Simulation summary

When gaseous CoMe (name: methylcobalt) is calculated with CCSD(T)//ωB97X-D3(BJ) (remark: not checked against measurements; spin-contaminated; a ground state's spin is unsure), the adiabatic electron affinity (AEA) is 0.66 eV.
We ran r²SCAN-D4//ωB97X-D3(BJ) on gaseous BMe2(NH3) (name: amminedimethylboron) (remark: not checked against measurements; the ion is at best metastable; a dipole-bound anion wouldn't show in this basis) and found that its EA (adiabatic, anion made up of loosely associated fragments) is -0.70 eV.
When gaseous Ga(vinyl) (name: vinylgallium) is calculated with CCSD(T)//ωB97X-D3(BJ) (remark: not checked against measurements; more diffuse functions might bind the anion more; the ion is at best metastable), the adiabatic electron affinity (AEA) is 0.06 eV and the VDE of the anion is 0.07 eV.
When gaseous SiH3(NCO) (name: (isocyanato)silane) is calculated with ωB97M-V//ωB97X-D3(BJ) (remark: not checked against measurements; the ion is at best metastable), the adiabatic electron affinity (AEA) is -0.39 eV and the VDE of the anion is 1.37 eV.
We ran B2GP-PLYP-D3(BJ)//ωB97X-D3(BJ) on gaseous Hf(NMe2)3 (name: tris(dimethylamido)hafnium) (remark: not checked against measurements; more diffuse functions might bind the anion more) and found that its adiabatic electron affinity (AEA) is 0.21 eV and its VDE of the anion is 0.25 eV.
When gaseous Ir(Me-amd)(cod) (name: (1,5-cyclooctadiene)(N,N'-dimethylacetamidinato)iridium) is calculated with ωB97M-V//ωB97X-D3(BJ) (remark: not checked against measurements; more diffuse functions might bind the anion more; the ion is at best metastable; a dipole-bound anion wouldn't show in this basis), the adiabatic electron affinity (AEA) is -0.42 eV.
We ran ωB97M-V//ωB97X-D3(BJ) on gaseous Ti(NMe2)2(OH) (name: bis(dimethylamido)(hydroxo)titanium) (remark: not checked against measurements; a ground state's spin is unsure; spin-contaminated) and found that its adiabatic electron affinity (AEA) is 0.01 eV and its VDE of the anion is 0.29 eV.
When gaseous SbCl2(PH3) (name: dichloro(phosphine)antimony) is calculated with ωB97M-V//ωB97X-D3(BJ) (remark: not checked against measurements), the adiabatic electron affinity (AEA) is 1.90 eV.
We ran PBE0-D3(BJ)//ωB97X-D3(BJ) on gaseous SiF3(OPh) (name: trifluoro(phenoxy)silane) (remark: not checked against measurements; the ion is at best metastable) and found that its adiabatic electron affinity (AEA) is -0.17 eV and its VDE of the anion is 2.41 eV.
When gaseous O2CH (name: the neutral radical of the formato ligand) is calculated with ωB97M-V//ωB97X-D3(BJ), the adiabatic electron affinity (AEA) is 3.50 eV.
When gaseous Rh(acac)(cod) (name: (acetylacetonato)(1,5-cyclooctadiene)rhodium) is calculated with ωB97M-V//ωB97X-D3(BJ) (remark: not checked against measurements; the ion is at best metastable), the adiabatic electron affinity (AEA) is -0.08 eV and the VDE of the anion is 0.74 eV.
When gaseous FeI2(CO)2 (name: dicarbonyldiiodoiron) is calculated with B2GP-PLYP-D3(BJ)//ωB97X-D3(BJ) (remark: not checked against measurements; a ground state's spin is unsure; spin-contaminated), the adiabatic electron affinity (AEA) is 2.82 eV.
We ran ωB97M-V//ωB97X-D3(BJ) on gaseous Zr(OiPr)4 (name: tetraisopropoxozirconium) (remark: not checked against measurements; the ion is at best metastable) and found that its adiabatic electron affinity (AEA) is -0.43 eV and its VDE of the anion is 1.11 eV.
We ran ωB97M-V//ωB97X-D3(BJ) on gaseous GaMe2(NHMe) (name: dimethyl(methylamido)gallium) (remark: not checked against measurements; the ion is at best metastable) and found that its adiabatic electron affinity (AEA) is -0.33 eV and its VDE of the anion is 0.48 eV.
We ran PBE0-D3(BJ)//ωB97X-D3(BJ) on gaseous Si2H3 (name: disilenyl radical) (remark: this method's mean absolute error is over its lab check's limit) and found that its adiabatic electron affinity (AEA) is 2.11 eV.
When gaseous GaMe2(NiPr2) (name: (diisopropylamido)dimethylgallium) is calculated with r²SCAN-D4//ωB97X-D3(BJ) (remark: not checked against measurements; the ion is at best metastable), the adiabatic electron affinity (AEA) is -0.07 eV and the VDE of the anion is 0.66 eV.
We ran ωB97M-V//ωB97X-D3(BJ) on gaseous TaF3(NHtBu) (name: (tert-butylamido)trifluorotantalum) (remark: not checked against measurements) and found that its adiabatic electron affinity (AEA) is 1.40 eV.
When gaseous Mo(dmae) (name: (2-dimethylaminoethoxo)molybdenum) is calculated with B2GP-PLYP-D3(BJ)//ωB97X-D3(BJ) (remark: not checked against measurements; a ground state's spin is unsure), the adiabatic EA (anion rearranges during geometry optimization) is 0.31 eV and the anion vertical detachment energy (after anion rearrangement) is 0.76 eV.
When gaseous RhCp(CNMe) (name: (cyclopentadienyl)(methyl isocyanide)rhodium) is calculated with B2GP-PLYP-D3(BJ)//ωB97X-D3(BJ) (remark: not checked against measurements; a ground state's spin is unsure; spin-contaminated), the adiabatic electron affinity (AEA) is 1.28 eV.
When gaseous CoOCl2 (name: dichlorooxocobalt) is calculated with PBE0-D3(BJ)//ωB97X-D3(BJ) (remark: not checked against measurements; the double hybrid and the other functionals disagree), the adiabatic electron affinity (AEA) is 4.44 eV.
We ran B2GP-PLYP-D3(BJ)//ωB97X-D3(BJ) on gaseous AsN (name: arsenic mononitride) (remark: not checked against measurements; spin-contaminated) and found that its adiabatic electron affinity (AEA) is 0.01 eV and its VDE of the anion is -0.02 eV.
We ran PBE0-D3(BJ)//ωB97X-D3(BJ) on gaseous HfCp(OH)3 (name: (cyclopentadienyl)trihydroxohafnium) (remark: not checked against measurements; the ion is at best metastable) and found that its adiabatic electron affinity (AEA) is -0.75 eV and its VDE of the anion is 1.09 eV.
When gaseous HfF2(OH)2 (name: difluorodihydroxohafnium) is calculated with B2GP-PLYP-D3(BJ)//ωB97X-D3(BJ) (remark: not checked against measurements; the ion is at best metastable; a dipole-bound anion wouldn't show in this basis), the adiabatic electron affinity (AEA) is -0.26 eV.
We ran ωB97M-V//ωB97X-D3(BJ) on gaseous ZrCl3(NMe3) (name: trichloro(trimethylamine)zirconium) (remark: not checked against measurements; a ground state's spin is unsure) and found that its adiabatic electron affinity (AEA) is 0.63 eV.